1. CdMgSSe in P3m1, +1.5% uniaxial strain along [1-100]: PBE+D4 conduction-band effective mass 0.15 m0
2. Bi<sub>2</sub>Br<sub>2</sub>OS in P-4m2: LDA conduction-band effective mass 0.22 m0
3. hexagonal mercury monoxide: r2SCAN+rVV10 conduction-band effective mass 2.26 m0
4. cubic BaTiO3 in Pm-3m, -3% biaxial strain in the (001) plane: r2SCAN conduction-band effective mass 0.60 m0 [experiment: BaTiO3 (P4mm): electron mass = 6.5 m_e (n-type)]
5. HfO<sub>8</sub>Si<sub>2</sub>Zr in Amm2: LDA conduction-band effective mass 0.40 m0
6. Mo<sub>4</sub>S<sub>3</sub>Se<sub>2</sub>Te<sub>3</sub> in Pm, +3% biaxial strain in the (001) plane, other dimensions held: LDA (remark: doubtful) conduction-band effective mass 0.62 m0
7. Mo<sub>3</sub>S<sub>8</sub>W in P-6m2, +1.5% uniaxial strain along [11-20]: GFN1-xTB (tight binding) (remark: doubtful: it relaxed to a cell whose proportions differ from the given one's by over 8%) conduction-band effective mass 0.87 m0
8. FeP<sub>2</sub> (iron diphosphide) in Pnnm, on the lattice of FeAs2: r2SCAN conduction-band effective mass 1.26 m0
9. GeO<sub>8</sub>Sn<sub>3</sub> in P2, +1% uniaxial strain along [010]: rSCAN conduction-band effective mass 0.21 m0
10. Al<sub>3</sub>Ga<sub>3</sub>NP<sub>5</sub> in Pmm2: LDA (remark: doubtful) conduction-band effective mass 0.25 m0
11. Al<sub>2</sub>LaO<sub>6</sub>Y in R32: PBEsol conduction-band effective mass 1.24 m0
12. Ge<sub>8</sub>SSe<sub>7</sub> in Pm: rev-vdW-DF2 conduction-band effective mass 0.23 m0
13. cubic lead(II) titanate: r2SCAN (remark: doubtful) conduction-band effective mass 0.72 m0
14. NaNbSe2 in P63/mmc: r2SCAN conduction-band effective mass 0.54 m0
15. Cd<sub>2</sub>SSe in Pm: LDA conduction-band effective mass 0.07 m0
16. NaLaTi<sub>2</sub>O<sub>6</sub> (sodium lanthanum titanate) in P4/mmm: r2SCAN (remark: doubtful) conduction-band effective mass 0.66 m0
17. Al<sub>2</sub>InN<sub>4</sub>Sc in Pm: PBE conduction-band effective mass 0.29 m0
18. Mg<sub>2</sub>O<sub>6</sub>SnTi in P4mm: r2SCAN conduction-band effective mass 0.59 m0
19. palmierite-type O<sub>8</sub>P<sub>2</sub>Sr<sub>3</sub>, +1.6% biaxial strain in the (0001) plane, other dimensions held: LDA conduction-band effective mass 0.45 m0
20. NiP<sub>4</sub>Si<sub>3</sub> in I-42m: LDA (remark: doubtful: the gap is so narrow that the bands may be inverted) conduction-band effective mass 0.39 m0
21. Cu2InGaO4 in P2/m: revPBE+D3(BJ) (remark: doubtful: the gap is so narrow that the bands may be inverted) conduction-band effective mass 0.47 m0
22. Cd<sub>2</sub>MgSe<sub>4</sub>Zn in Amm2: PBE+D3(BJ) conduction-band effective mass 0.10 m0
23. MgO<sub>6</sub>Zn<sub>5</sub> in R3, +1% biaxial strain in the (0001) plane: PBE conduction-band effective mass 0.19 m0
24. GaInO<sub>3</sub> in R3c, +3% uniaxial strain along [0001]: PBE+D3 conduction-band effective mass 0.18 m0